cyclo[CCH₂CHCHCHCHCHCH](ads) → cyclo[CCHCHCHCHCHCHCH](ads) + H(ads) on the Al-terminated (001) surface of θ-CuAl₂ by optB88-vdW//rev-vdW-DF2 (remark: not checked against measurements) -> ΔE of reaction with adsorbates at infinite separation 0.31 eV
clean TiN(100), reaction [C2H5O]* + MoF6 → F* + [C2H5O]MoF5 at a full inhibitor layer of ethanol (bound by EtOH → C2H5O* + ½ H2; 6.7 per nm²), 1.78 nm² cell by r2SCAN+rVV10 (remark: not checked against measurements; other bonds change too) -> reaction energy from the separated reactants to the adsorbed products -1.60 eV, overall energy change of reaction from isolated reactants to isolated products -0.20 eV
RuCl(CO)(ads) → RuCl(ads) + CO(ads) on RuAl(100) (Al termination, I precoverage 5.6 nm⁻²), 1.07 nm² cell by r2SCAN+rVV10//rev-vdW-DF2 (remark: this method puts whole depositions too far uphill; the surface itself rearranges) -> ΔE of reaction with adsorbates at infinite separation 1.00 eV
the reaction NH3* → NH2* + H* on Al-terminated Al3Ti(110) by rev-vdW-DF2 (remark: not checked against measurements) -> ΔE of reaction with adsorbates at infinite separation -0.39 eV
amorphous SiO2 with 4.1 OH per nm², reaction OH* + Si(OH)(OtBu)3 → C12H27O4Si* + H2O (Si(OH)(OtBu)3 = tris(tert-butoxy)(hydroxy)silane), 1.45 nm² cell by r2SCAN+rVV10 (remark: not checked against measurements; one patch of a glass that a learned potential made; the slab has a lower form) -> reaction energy from the separated reactants to the adsorbed products -1.56 eV, overall energy change of reaction from isolated reactants to isolated products -0.79 eV, reaction energy including product desorption, relative to the separated reactants, with the surface annealed -0.90 eV, ΔE_des (gaseous product) 0.77 eV
bimolecular surface step from Al(N(CH₃)₂)3* + TaF₅* to Al(N(CH₃)₂)3F* + TaF₄* on Al₃Ta(110) terminated by Al atoms by rev-vdW-DF2 (remark: this method puts whole depositions too far uphill) -> ΔE of reaction with adsorbates at infinite separation -0.02 eV
loss of one N atom from adsorbed NBN to the Ir(111) surface, leaving BN* and N* by rev-vdW-DF2 (remark: not checked against measurements) -> ΔE of reaction with adsorbates at infinite separation -0.50 eV
surface dissociation step CH₃CH(CH₃)NCHCHNC(CH₂)CH₃* + * → CH₃CH(CH₃)NCHCHNC(CH)CH₃* + H* on Al/Co-terminated CoAl(110) by rev-vdW-DF2 (remark: not checked against measurements) -> ΔE of reaction with adsorbates at infinite separation -0.27 eV
amorphous Si₃N₄ with 4.3×10¹⁴ cm⁻² NH₂ and 4.3×10¹⁴ cm⁻² NH, reaction N-H* + HfCp(NMe2)3 → N-Hf(C5H5)(NMe2)2* + HNMe2 (HfCp(NMe2)3 = (cyclopentadienyl)tris(dimethylamido)hafnium) at a full inhibitor layer of butylamine (bound by BuNH2 → C4H11N*; 1.7 per nm²), 1.16 nm² cell by rev-vdW-DF2//r2SCAN+rVV10 (remark: not checked against measurements; a spectator ligand has slipped on or left its metal; its edge-sharing tetrahedra may be unusually reactive; one patch of a glass that a learned potential made; the slab has a lower form) -> reaction energy from the separated reactants to the adsorbed products -0.33 eV
amorphous HfO₂ with 6.7 OH/nm², reaction O-H* + Ru(PhEt)(Et-chd) → O-Ru(PhEt)(Et-chd·H)* (Ru(PhEt)(Et-chd) = (1-ethyl-1,4-cyclohexadiene)(ethylbenzene)ruthenium), 1.19 nm² cell by rev-vdW-DF2//r2SCAN+rVV10 (remark: not checked against measurements; a structure isn't fully relaxed; one patch of a glass that a learned potential made) -> reaction energy from the separated reactants to the adsorbed products -0.68 eV
H-terminated Si(100)-(2×1) (one H per dimer atom), etch step (*Si)2(*SiH)SiF + HF(g) + H2O(g) → (*Si)2SiF2 + *SiH2 + H2O(g) (HF breaking the Si-Si dimer bond, with H2O as the proton's relay; doped with P; P in place of a subsurface Si, two bonds from the site), 1.18 nm² cell by HSE06-D3(BJ)//r2SCAN+rVV10 (remark: not checked against measurements; a state is metallic, and so sensitive to the k-mesh; for very heavy doping, and the dopant's effect is uncertain by about 0.1 eV; its electronic state is in doubt) -> relative energy of the separated products (separated reactants = 0) -1.20 eV, relative energy of the adsorbed product state (separated reactants = 0) -1.39 eV, E_des of the gaseous product 0.19 eV
amorphous Al2O3 with 7.2 OH per nm², reaction O-H* + SiH3Cl → O-SiH3* + HCl, 1.11 nm² cell by rev-vdW-DF2//r2SCAN+rVV10 (remark: not checked against measurements; one patch of a glass that a learned potential made; other bonds change too; the slab has a lower form) -> reaction energy from the separated reactants to the adsorbed products -0.60 eV, overall energy change of reaction from isolated reactants to isolated products -0.37 eV, ΔE_des (gaseous product) 0.23 eV